DFT results

DFT (PBEsol) predicts that the (010) surface plane of TaNbAsP (space group #44) (3.4 Å thick) has an average nearest-neighbour interatomic distance of 2.439 angstrom, a distance between the top and bottom atomic planes of the slab of 4.849 angstrom and a shortest interatomic contact of 2.406 angstrom.

DFT-LDA predicts that the (10-10) surface plane of Ru (7.0 Å thick) has an average nearest-neighbour interatomic distance of 2.581 angstrom, a distance between the top and bottom atomic planes of the slab of 5.153 angstrom and a shortest interatomic contact of 2.580 angstrom.

DFT (PBE) predicts that the (100) surface plane of TiAl3-type TaPd3 (5.9 Å thick) has an average nearest-neighbour interatomic distance of 2.696 angstrom, a distance between the top and bottom atomic planes of the slab of 4.024 angstrom and a shortest interatomic contact of 2.663 angstrom.

DFT (PBEsol) gives a (0001) film of VSi2 (about 10 Å thick, with Ta for the outermost V) (remark: doubtful) an average nearest-neighbour interatomic distance of 2.496 angstrom, a thickness d from the bottommost to the topmost atom of 8.598 angstrom and a nearest-neighbour distance from a substitution site to the rest of the slab of 2.534 angstrom.

DFT (PBE) predicts that the (111) surface plane of CeSn3 (space group #221) (5.4 Å thick) has an average nearest-neighbour interatomic distance of 3.187 angstrom, a distance between the top and bottom atomic planes of the slab of 2.728 angstrom and a shortest interatomic contact of 3.151 angstrom.

DFT (PBEsol) gives the (010) surface of Bi3SbSe2Te4 (space group Cm) (6.4 Å film) an average nearest-neighbour interatomic distance of 2.804 angstrom, a distance between the top and bottom atomic planes of the slab of 5.519 angstrom and a shortest interatomic contact of 2.627 angstrom.

DFT (PBE) gives the (100) surface plane of VW (space group #65) (9.3 Å thick) an average nearest-neighbour interatomic distance of 2.596 angstrom, a distance between the top and bottom atomic planes of the slab of 7.496 angstrom and a shortest interatomic contact of 2.565 angstrom.

DFT (PBEsol) gives the (001) surface plane of epsilon-FeSi-type NiSi (8.9 Å thick) an average nearest-neighbour interatomic distance of 2.310 angstrom, a distance between the top and bottom atomic planes of the slab of 7.634 angstrom and a shortest interatomic contact of 2.257 angstrom.

DFT (PBE) gives the (010) surface plane of TaW (space group #65) (11.5 Å thick) an average nearest-neighbour interatomic distance of 2.761 angstrom, a distance between the top and bottom atomic planes of the slab of 9.275 angstrom and a shortest interatomic contact of 2.707 angstrom.

r2SCAN meta-GGA gives the (001) surface plane of AgCu6 (space group #12) (17.2 Å thick) an average nearest-neighbour interatomic distance of 2.513 angstrom, a distance between the top and bottom atomic planes of the slab of 16.38 angstrom and a shortest interatomic contact of 2.458 angstrom.

DFT (PBE) gives the (11-20) surface of TaSi2C2Sn (space group P3m1) (7.8 Å film) an average nearest-neighbour interatomic distance of 2.029 angstrom, a distance between the top and bottom atomic planes of the slab of 7.096 angstrom and a shortest interatomic contact of 1.784 angstrom.

DFT-LDA gives the (110) surface of Ti2Ag (space group I4/mmm) (4.0 Å film) an average nearest-neighbour interatomic distance of 2.642 angstrom, a distance between the top and bottom atomic planes of the slab of 1.892 angstrom and a shortest interatomic contact of 2.604 angstrom.

DFT (PBE) gives the (11-20) surface plane of ordered Ga0.5Al0.5P (space group #156) (5.8 Å thick) an average nearest-neighbour interatomic distance of 2.347 angstrom, a distance between the top and bottom atomic planes of the slab of 4.257 angstrom and a shortest interatomic contact of 2.314 angstrom.

DFT-LDA predicts that the (010) surface plane of WMo2 (space group #65) (19.8 Å thick) has an average nearest-neighbour interatomic distance of 2.663 angstrom, a distance between the top and bottom atomic planes of the slab of 17.50 angstrom and a shortest interatomic contact of 2.613 angstrom.

DFT (PBE) gives the (001) surface of rock-salt ZrC (space group Fm-3m) (7.1 Å film) an average nearest-neighbour interatomic distance of 2.296 angstrom, a distance between the top and bottom atomic planes of the slab of 4.656 angstrom and a shortest interatomic contact of 2.263 angstrom.

DFT (PBE) gives the (100) surface plane of AgCu2AuSn2 (space group #107) (6.3 Å thick) an average nearest-neighbour interatomic distance of 2.683 angstrom, a distance between the top and bottom atomic planes of the slab of 4.258 angstrom and a shortest interatomic contact of 2.630 angstrom.